the Mo(PhMe)2/purge/CH₃CH₂OH/purge recipe for thermal ALD of Mo on Mo(110) (doses: 10 Pa for 2 s then 100 Pa for 10 s, with 5 s purges) was studied in a mean-field microkinetic model on RPBE//rev-vdW-DF2 (worse than guessing on published processes) (remark: this model missed its lab check; the model has no sink for the precursor's carbon, so any that stays limits growth; no growth of Mo, with solid Mo2C favoured; that may be false, as this functional puts deposition too far uphill), where its net Mo growth per cycle (100 °C) equals 0.00 atoms/nm², its net Mo growth per cycle (200 °C) equals 0.00 atoms/nm² and its net Mo growth per cycle (300 °C) equals 0.00 atoms/nm².